First-principles data

Crystal; Symmetry; Theory; Bulk modulus B [GPa]
InGaAs2; P4/mmm; LDA; 77
W3TaN4; C2, No. 5; MACE-MPA-0 (machine-learned potential); 345
PtCo; P4/nmm, No. 129; MEAM (force field); 232
Nb2Ta; I4/mmm, No. 139; GGA-PBEsol; 191
RaPo; Fm-3m, No. 225; GGA-PBEsol; 27
Sn4AgAuNi2; C2/m, No. 12; r²SCAN; 100
ZrScPSe; R3m, No. 160; GGA-PBEsol; 109
ZnYAsO; R-3m, No. 166; GGA-PBEsol; 99
ordered W2.5Mo0.5Ni; P-4m2, No. 115; GGA-PBEsol; 294
Co3Fe2Mn2; Imm2, No. 44; MEAM (force field); 177
ordered Mg0.75Hg0.25Te0.75Se0.25; R3m, No. 160; PET-OMat-S (machine-learned potential); 35
SnAl2Sr3O9; P-3m1, No. 164; MACE-MPA-0 (machine-learned potential); 153